{"formula": "4H-SiC", "sg": "P63mc", "case": "B on C's site next to Mg on Si's site, 4H polytype, charge -2, spin 1/2, on the quasi-cubic site of C and the quasi-cubic site of Si, about C3v symmetry, nucleus: B with 3 Si at 1.89 to 1.90 Å and 1 Mg at 2.21 Å, part of the defect and with the most spin", "xc": "PBEsol on HSE06 geometries", "isotropic hyperfine parameter a for ¹¹B [MHz]": 30.6, "dipolar hyperfine coupling T of ¹¹B (A∥ = a_iso + 2T) [MHz]": 29.3, "CQ(¹¹B) [MHz]": 2.31, "∫(ρ↑ − ρ↓) dV over the atom's Voronoi cell [electrons]": 0.467}
{"formula": "hydroxylated monoclinic ZrO2(-111), with 4.5 bridging OH per nm²", "case": "Si atom (bonded to 2 H and 2 N, and to O of the surface) of intact adsorbed SiH2(NEt2)2, coverage 0.75 per nm²", "xc": "HSE06 ΔSCF on r2SCAN+rVV10 geometries", "remark": "not checked against measurements; a bond of the surface opens", "Si 2p3/2 CLS relative to gas-phase SiH2(NEt2)2 reference (Si bonded to 2 H and 2 N) [eV]": -0.34}
{"formula": "cubic molybdenum", "sg": "Im-3m", "case": "nickel atoms randomly occupying molybdenum lattice sites, concentration of 12.0 per 100 host sites", "xc": "r2SCAN on PBEsol geometries", "Fermi-level DOS per atom [states/(eV atom)]": 0.74}
{"formula": "reaction Ni(EtCp)2* → Ni(cyclo[C(CHCH3)CHCHCHCH])(EtCp)* + H* on Ni/Si-terminated NiSi(111) precovered with 1.3 (EtCp) per nm²", "case": "surface cell area 1.54 nm²", "xc": "rev-vdW-DF2", "length of the breaking C-H bond in the transition state [Å]": 1.62, "rigid-slab imaginary frequency at the first-order saddle point, given as a positive number [cm-1]": 665, "Q_ads^TS (Bader, net) [e]": -0.83, "ZPVE correction to the forward barrier height [eV]": -0.18}
{"formula": "NH2NH adsorbed on Ru(0001) precovered with 2.9 PF3 per nm²", "case": "1.02 nm² cell", "xc": "RPBE//rev-vdW-DF2", "remark": "the same calculation in rev-vdW-DF2 missed its lab check on clean surfaces", "ΔEf [NH3(g)/H2(g) reference] [eV]": 1.01, "adsorption energy difference from the bare surface (positive if weaker) [eV]": -0.08}
{"formula": "amorphous In-Zn oxide (In:Zn = 1:2)", "case": "O atom (neighbours Zn at 1.99 Å (which has 4 O), In at 2.09 Å (6 O), In at 2.11 Å (5 O), In at 2.43 Å (6 O)), defect-free, quenched sample 7", "xc": "r²SCAN", "remark": "not checked against measurements; a learned potential made the glass", "initial-state contribution to the O 1s binding energy shift from the average over O atoms in the defect-free film [eV]": -0.23}
{"formula": "aluminum nitride", "sg": "P63mc", "case": "ordered alloy with Y substituting for 1 of 4 Al atoms, wurtzite-derived Al3YN4 cell in P3m1, no net charge, (0001) planes fully occupied by yttrium, shear loading along [-12-10] on (10-10), relaxed so that only the applied shear stress remains", "xc": "r²SCAN", "remark": "the cell distorts with no load, and only one orientation of that was followed; a plane has slipped, so the cell is no longer wurtzite", "shear stress based on instantaneous area at a shear strain γ of 1.4% [GPa]": 1.57, "shear stress based on instantaneous area at a shear strain γ of 3.5% [GPa]": 3.88, "shear stress based on instantaneous area at a shear strain γ of 7% [GPa]": 7.46, "shear stress based on instantaneous area at a shear strain γ of 10.5% [GPa]": 10.5, "shear stress based on instantaneous area at a shear strain γ of 14% [GPa]": 12.8, "shear stress based on instantaneous area at a shear strain γ of 17.5% [GPa]": 14.2}
{"formula": "a shorted capacitor of polar (Pca21) ZrO2 (001) between Pt(110) electrodes", "case": "8 cation planes thick, fcc Pt strained to fit the film, abrupt single-domain model, polarization counted from cubic fluorite, polarized from bottom to top, with one O moved from the film's outermost layer into the electrode at the bottom interface, one per 80 Å², neutral cell", "xc": "RPBE on r2SCAN+rVV10 geometries", "remark": "the same calculation in r2SCAN+rVV10 missed its lab check; the electrode is strained by up to 5.3%; an electrode reconstructed; the defect may be spread over several sites", "total-energy change for uptake of that oxygen atom by the electrode [eV]": 2.81}
{"formula": "protolytic cleavage of a ligand from ReF6 by HN(CH3)2 yielding Re(N(CH3)2)F5 and HF in the gas phase", "xc": "ωB97X-D3(BJ)", "Re–N internuclear separation for the new bond in the first-listed product [Å]": 1.89, "MBO of the newly formed Re–N bond in product 1": 1.39, "Re Hirshfeld charge (first product) [e]": 0.80, "length of the newly formed H–F bond in the second product [Å]": 0.93, "Mayer bond index for the H-F bond formed in the second product": 0.97}
{"formula": "hexagonal molybdenum monocarbide", "sg": "P-6m2", "case": "yttrium diffusion by exchange with a vacancy, substituting for Mo, as a complex with a vacant Mo site", "xc": "PBEsol on r2SCAN geometries", "remark": "the same calculation in r2SCAN missed its lab check", "activation energy for diffusion with a frozen-in vacancy concentration [eV]": 2.43}
{"formula": "amorphous Ga-Zn oxide (Ga:Zn = 5:1)", "case": "O atom (bonded to 3 Ga; 2.50 Å from the defect) at an O vacancy with one H 2.0 Å away (charge -1; as H on metal; the missing O was bonded to 3 Ga; the metals nearest to the vacant site are Ga at 1.2 Å, Ga at 1.5 Å, Ga at 2.9 Å, Ga at 3.3 Å and Ga at 3.5 Å)", "xc": "r²SCAN", "remark": "such values missed their lab check; a learned potential made the glass; metals trap two of the electrons; includes a lasting rearrangement of the glass; the sign means little, as η is near 1", "oxygen-17 quadrupolar coupling C_Q [MHz]": -5.04, "ηQ": 0.95}
{"formula": "lone Ir adatom on an octahedrally coordinated (1T) ZrS2 monolayer", "xc": "rev-vdW-DF2", "remark": "the same calculation in r2SCAN+rVV10 missed its lab check on barriers", "lowest-barrier direction's hop activation energy [eV]": 0.574}
{"formula": "amorphous gallium-zinc oxide (1:1 Ga:Zn)", "case": "Zn atom (neighbours O at 1.91, 1.98, 2.00 and 2.04 Å; nearest metal Ga at 3.11 Å; 2.27 Å from the defect) at interstitial H (charge +1; as a hydroxyl; nearest metals Zn at 2.3 Å, Ga at 2.3 Å, Zn at 2.4 Å, Ga at 2.6 Å and Ga at 2.6 Å)", "xc": "r²SCAN", "remark": "such values missed their lab check; a learned potential made the glass", "⁶⁷Zn NQCC (C_Q) [MHz]": -22.1, "ηQ": 0.21}
{"formula": "amorphous indium-zinc oxide (5:1 In:Zn)", "case": "O atom (neighbours In at 1.99 Å (which has 4 O), In at 2.15 Å (5 O), In at 2.21 Å (5 O); 1.94 Å from the defect) at an O vacancy (charge +2; the missing O was bonded to 3 In; nearest metals In at 1.9 Å, In at 2.0 Å, In at 2.2 Å, In at 3.7 Å and In at 3.9 Å)", "xc": "r²SCAN", "remark": "such values missed their lab check; a learned potential made the glass", "oxygen-17 quadrupolar coupling C_Q [MHz]": 6.65, "ηQ": 0.15}
{"formula": "hydroxylated anatase TiO2 (001) facet with 4.7 singly coordinated OH groups per nm²", "case": "O atom (in ClHOTi; bonded to H and Ti; accepting an H bond from O, donating an H bond to O) of the adsorbed product of the step (O)2TiCl2* + H2O → (O)2TiCl(OH)* + HCl (earlier: TiCl4 binds at O-H and loses Cl as HCl, then the grafted group loses Cl as HCl to another O-H), adsorption density 0.78 nm⁻²", "xc": "PBEsol ΔSCF on r2SCAN+rVV10 geometries", "remark": "its lab check passed, but had no case like this; the real surface's full reconstruction is left out; the product may have lower forms", "O 1s BE (vs. E_vac of the adsorbate-free surface, one-point calibration to experiment) [eV]": 536.84, "XPS chemical shift of O 1s from the substrate component [eV]": 1.16}
{"formula": "amorphous indium-gallium oxide (3:1 In:Ga)", "case": "O atom (neighbours In at 2.07 Å (which has 5 O), In at 2.08 Å (5 O), In at 2.11 Å (5 O); 2.34 Å from the defect) at interstitial H (charge -1; as H on metal; nearest metals In at 1.8 Å, In at 2.1 Å, In at 2.3 Å, In at 2.8 Å and In at 3.5 Å)", "xc": "r²SCAN", "remark": "such values missed their lab check; a learned potential made the glass; usually not the lowest form at this charge", "oxygen-17 quadrupolar coupling C_Q [MHz]": 6.11, "ηQ": 0.37}
{"formula": "the gas-phase reaction CoCp(CO)2 + Si(OCH3)(OSiH3)3 → Co(CH3O)(CO)2 + Si(OSiH3)3(cyclo[CHCHCHCHCH])", "case": "second reactant: a molecular model of a methoxy group; surface modeled: silica", "xc": "PW6B95-D3(BJ)//ωB97X-D3(BJ)", "remark": "not checked against measurements", "H(TS) − ΣH(isolated starting reactants) at 298 K for step 1 of 2 on the singlet path [kJ/mol]": 179.2}
{"formula": "SiH3SiH2SiH2 adsorbed on Si-terminated MnP-type RhSi(011) (axes b < a < c) precovered with 10.1 F per nm²", "case": "surface cell area 1.58 nm²", "xc": "rev-vdW-DF2", "remark": "the surface itself rearranges; the layer has a lower arrangement that the search missed; may include a further rebuilding of the surface", "shortest interfacial Si–Rh bond, adsorbate Si to surface Rh [Å]": 2.40, "minimum Si(ads)-Si(surf) bond distance [Å]": 2.73, "shortest interfacial H–Rh bond, adsorbate H to surface Rh [Å]": 1.62, "longest Si-H bond length in the adsorbate [Å]": 1.80, "max. Si-Si bond length (adsorbate) [Å]": 2.39}
{"formula": "gaseous ScCl2(OEt)", "case": "name: dichloro(ethoxo)scandium", "xc": "binary-encounter-Bethe (BEB) theory on G0W0 levels//ωB97X-D3(BJ)", "remark": "not checked against measurements", "peak electron-impact total ionization cross section (TICS) [Å²]": 17.9, "electron impact energy at maximum σ_ion [eV]": 74}
{"formula": "hydroxylated wz-ZnO(0001) (5.6 μ-OH nm⁻²)", "case": "surface O atom (bonded to 3 Zn, and to In of the adsorbate; level with the adsorbate-free surface's top heavy atom) beside the adsorbed product of the step O-H* + InCp → O-In* + CpH, adsorption density 0.92 nm⁻²", "xc": "r2SCAN+rVV10", "remark": "the slab has an unscreened polarization field; the product may have lower forms", "minimum bond distance r_min(O–Zn) [Å]": 2.05, "distance from O to its farthest bonded Zn neighbor [Å]": 2.19, "length of the O-In bond to the adsorbed species [Å]": 2.10}
{"formula": "cubic hafnium carbide", "sg": "Fm-3m", "case": "tin on the carbon site (SnC), element-rich limits at μi = μi(pure element) or where a vacancy formation energy reaches zero, other compounds neglected", "xc": "r²SCAN", "remark": "not checked against measurements", "dissolution energy of Sn from bulk Sn (Hf-rich) [eV]": 5.53, "dissolution energy of Sn from bulk Sn (C-rich) [eV]": 6.97}
{"formula": "O-vacancy defect near the SiO2/Si(001) interface, structure 3", "case": "0.1 Å into the amorphous SiO2 from interface 1, total charge 0, reaction: Si-Si + NH3 → Si-NH2 + H-Si", "xc": "r2SCAN+rVV10 + transition-state theory with a kT/h prefactor", "remark": "one path at one site in one model; the bonds that change differ from those named; not checked against measurements", "log10 of the zero-point-energy-corrected forward reaction frequency in Hz (s⁻¹) at 125 °C": -7.1, "log10 of the zero-point-energy-corrected forward reaction frequency in Hz (s⁻¹) at 400 °C": 1.3, "base-10 logarithm of the reverse rate constant (s⁻¹) including zero-point energy at 125 °C": -13.4, "base-10 logarithm of the reverse rate constant (s⁻¹) including zero-point energy at 400 °C": -2.4}
{"formula": "unmodified MgO (100) surface", "case": "ordered monolayer of the sulfonic acid C18H38O3S (R-SO3H → RSO3* + H*, R = octadecyl, H* on a surface anion), 4.55 molecules/nm², 2 per cell", "xc": "rev-vdW-DF2", "remark": "this kind of calculation missed its lab check; such tilts were far too large", "tail tilt ⟨θ⟩ from the surface normal [deg]": 39.5}
{"formula": "missing Si atom near the interface of SiO2 on the polar faces of 4H-SiC", "case": "0.7 Å from the SiO2/4H-SiC(0001) Si-face interface (interface 1), on the 4H-SiC side", "xc": "HSE", "remark": "one site in one model; this method missed its lab check", "Fermi level above the 4H-SiC VBM at which charge states -2 and -3 have equal formation energy [eV]": 2.83}